With r2SCAN meta-GGA, we obtain for BaNb4O6 in P4/mmm a magnetic moment of 0.0 μB/atom.